DFT results

* the aqueous conversion of [B(C6H4O2)(OH)2]⁻ (tetrahedral, singlet, ligand bound by 2 phenolic O) to [B(C6H5O2)(OH)3]⁻ (tetrahedral, singlet, ligand bound by 1 phenolic O, protonated at phenolic O), balanced by liquid water; ligand, in any protonation state: catecholate: LC-ωPBE-D3(BJ)/SMD//B3LYP-D4 with no outer waters (remark: not checked against measurements) standard Gibbs energy change at 25 °C 34.4 kJ/mol
* IGZO (space group P2/m), zinc vacancy, cation-ordered structure, total magnetic moment 0 μB for q = 0 and 1 μB for q = -1, metastable configuration at q = 0: HISS (remark: one charge is never the lowest (negative U); may be a broken-symmetry spin state; such values missed their lab check) Franck–Condon shift dFC in charge state 0, from the geometry of charge state -1 1.15 eV, S (q = 0, from the q = -1 geometry) 37, effective phonon energy at charge 0, 0/-1 configuration coordinate 27 meV, Franck–Condon shift dFC in charge state -1, from the geometry of charge state 0 1.37 eV, S (q = -1, from the q = 0 geometry) 40, effective phonon energy at charge -1, 0/-1 configuration coordinate 30 meV
* clean tungsten (110) surface, HfCl4 adsorbed on a full inhibitor layer of butyl(dimethylamino)dimethylsilane (bound by SiMe2(nBu)(NMe2) → SiC8H20N* + ½ H2; 2.0 per nm²), less one molecule per cell,, lateral cell area: 1.48 nm²: r²SCAN+rVV10 (remark: not checked against measurements; it binds more strongly between the inhibitors) molecular adsorption energy (negative if bound) -0.59 eV
* zinc blende aluminum arsenide, carbon replacing aluminum, q = -1, defect density 1×10²⁰ cm⁻³, without phonon-carrier scattering: HSE06 (partly with r²SCAN force constants) + T-matrix and Boltzmann transport (remark: the same calculation in r2SCAN missed its lab check on dopants that give free carriers; the defect's scattering is probably a little low; from a small supercell, whose images affect the defect strongly; the force constants are rough) phonon thermal conductivity at 300 K with mean free paths limited to 20 nm by boundary scattering 7.52 W/m-K, phonon thermal conductivity at 300 K with mean free paths limited to 100 nm by boundary scattering 16.3 W/m-K, phonon thermal conductivity at 300 K with mean free paths limited to 1000 nm by boundary scattering 28.6 W/m-K
* acid hydrolysis of the Ge–O bond in the GeO2 cluster model Ge(OH)2F-OGe(OH)3 by aqueous H3O⁺, associative attack at 1 molar etchant, with 3 more water molecules included explicitly: PBE0-D3(BJ)/SMD//B3LYP-D4 (remark: this method missed its lab check; in ωB97M-V/SMD it lies below a neighboring minimum, so is no barrier from that side; probably too high, as the hydronium must stay beside the bond) free energy of the H-transfer transition state TS3 relative to the isolated reactants at 25 °C 33.5 kJ/mol
* 3C-silicon carbide, boron replacing carbon neighboring phosphorus replacing silicon, lowest-energy structure taken separately for each charge: DD-r²SCAN (remark: not checked against measurements) min eig(Pij), elastic dipole tensor, q = +1, EF − E_VBM = 0 (positive for expansion) -2.7 eV, second-largest principal value of the elastic dipole tensor Pij at q = +1 with the Fermi level at the valence band edge (positive sign for expansion) 5.9 eV, P_max(q = +1, EF = E_VBM), largest eigenvalue of the elastic dipole tensor (positive = expansion) 6.8 eV
* vapor-phase conversion of SiH2I2 and AlCl3 into SiHClI2 and AlHCl2 by exchange of ligands: transition-state theory with Eckart tunneling on ωB97M-V//ωB97X-D3(BJ) (remark: not checked against measurements) base-10 logarithm of the high-pressure-limit probability of reaction per collision at 100 °C -15.1, base-10 logarithm of the high-pressure-limit probability of reaction per collision at 200 °C -13.2, base-10 logarithm of the high-pressure-limit probability of reaction per collision at 300 °C -12.0, base-10 logarithm of the high-pressure-limit probability of reaction per collision at 400 °C -11.1
* amorphous oxide with a metal composition of In:Ga:Zn = 4:1:1, O atom (bonded to 3 In and 1 Ga; 3.85 Å from the defect) at interstitial H (charge -1; as H on metal; nearest metals In at 1.7 Å, In at 2.1 Å, In at 3.1 Å, Ga at 3.2 Å and Ga at 3.4 Å): r2SCAN (remark: not checked against measurements; a learned potential made the glass; usually not the lowest form at this charge; without the cell's charged background, about 0.2 eV higher per unit of positive charge; with the core hole its sign may differ) initial-state oxygen 1s core-electron binding energy minus its mean value in the film without defects 0.67 eV, defect-induced initial-state shift in the O 1s binding energy of the same atom 0.07 eV
* reaction Ni(cyclo[CCHCHCHCH])(CH2CHCH2)* → Ni(CH2CHCH2)* + cyclo[CCHCHCHCH]* on Ni-terminated δ-Ni2Si(100) (axes b < a < c): optB88-vdW//rev-vdW-DF2 (remark: the same calculation in rev-vdW-DF2 missed its lab check) transition-state energy relative to the adsorbed reactant 0.55 eV
* reaction in water in which HO2⁻ retains its O–O bond while cleaving the Hf–O bond of a Hf(OH)3-OHf(OH)3 cluster used to model HfO2, plus 3 explicit H2O, etchant conc. 1 M, route beginning with attachment of the incoming group to the metal: ωB97M-V/SMD//B3LYP-D4 (remark: this method missed its lab check; in ωB97M-V/SMD it lies below a neighboring minimum, so is no barrier from that side; includes the metal's uptake of water; the metal may hold too few waters; forms with a further bridge, which can be much lower, were left out) ΔG_TS1 relative to the sum of the isolated reactants (Hf–O bond making, T = 25 °C) -115.9 kJ/mol, free energy of the hydrogen-transfer transition state TS2 with respect to the isolated reactants at 25 °C -150.3 kJ/mol
* alpha-alumina (space group R-3c), tungsten interstitial defect, charge +1, spin 1/2, about Ci symmetry, nucleus: Al with 6 O at 1.79 to 2.22 Å and 1 W at 2.28 Å, 2.28 Å from the atom with the most spin, mean of 2 alike: HSE06 ²⁷Al nuclear quadrupole coupling constant (NQCC) -12.2 MHz, electric field gradient asymmetry parameter 0.11, site spin magnetisation (Voronoi-cell integration) 0.006 electrons, s contribution to the site's PAW-sphere spin magnetisation -0.003 electrons, p-orbital spin population in the atom's PAW sphere -0.001 electrons, d contribution to the site's PAW-sphere spin magnetisation 0.002 electrons
* substitutional rhodium on an tantalum site in a-Ir45Ta55, average over sites: r2SCAN (remark: a learned potential made the glass) QB(Rh) -0.84 e, Bader volume of Rh 16.4 Å3, Rh magnetic moment 0.0 Bohr magnetons, first-neighbour distance of the Rh atom 2.60 angstrom